Computed values

At the DFT-PBEsol level, a neutral vacancy on the Ge sublattice in ordered SrCuSi0.5Ge0.5 in Pmm2 (24-atom supercell, elemental reference states) shows a defect formation enthalpy ΔHf of 1.67 eV. At the DFT-PBEsol level, a neutral S vacancy (site 2 of 2) in a sheet of Hf3S4Se2 (27-atom cell, from the pure elements) (remark: doubtful) shows a defect formation enthalpy ΔHf of 3.35 eV. According to PBE+D3(BJ), a neutral Mo-on-W antisite defect (next to 2 S and 4 Se) in ordered W0.5Mo0.5SSe in Cm (24-atom supercell, elemental reference states) has a defect formation enthalpy ΔHf of -0.33 eV. At the MACE-MPA-0 (machine-learned potential) level, a neutral B interstitial defect in Cu3Au-type PtNi3 (in the nickel-rich limit, using a cell of 32 atoms) shows a defect formation enthalpy ΔHf of -0.14 eV. At the DFT-r2SCAN level, a neutral In-on-Sb antisite defect (next to 3 Al and 1 In) in In2AlSb2As in P3m1 (24-atom supercell, elemental reference states) (remark: doubtful: it includes the strain energy of another functional's geometry) shows a defect formation enthalpy ΔHf of 1.92 eV. At the DFT-PBE level, a neutral vacancy on the O sublattice (next to 1 Zr) in ordered PbZr0.5Ti0.5O3 in I4mm (30-atom supercell, elemental reference states) shows a defect formation enthalpy ΔHf of 5.05 eV. According to PET-OMat-S (machine-learned potential), the neutral Te self-interstitial in SnGeSb2Te5 in Cm (36-atom supercell, elemental reference states) has a defect formation enthalpy ΔHf of 0.44 eV. At the PET-MAD-S 1.6 (machine-learned potential) level, a neutral vacancy on the Al sublattice (site 3 of 4) in IrAl in P3m1 (32-atom supercell at -3% equibiaxial strain parallel to (0001), Ir-rich growth conditions) shows a defect formation enthalpy ΔHf of 0.72 eV. According to WC, a neutral Li interstitial defect in TiSi2-type RuAl2 (in the aluminum-rich limit, using a cell of 24 atoms) (remark: doubtful: it includes the strain energy of another functional's geometry) has a defect formation enthalpy ΔHf of 4.61 eV. According to DFT-PBE, a neutral vacancy on the Ga sublattice (6-fold site) in GaAlO3 in Cm (30-atom supercell, elemental reference states) has a defect formation enthalpy ΔHf of 9.12 eV. According to MS2, a neutral H interstitial defect in 2H graphite (carbon) (36-atom supercell, elemental reference states) (remark: doubtful: it includes the strain energy of another functional's geometry) has a defect formation enthalpy ΔHf of 1.49 eV. At the DFT (LDA) level, a neutral Ba-on-Sr antisite in BaSr2Hf3O9 in P4/mmm (30-atom cell, from the pure elements) (remark: doubtful: it includes the strain energy of another functional's geometry) shows a defect formation enthalpy ΔHf of -0.29 eV.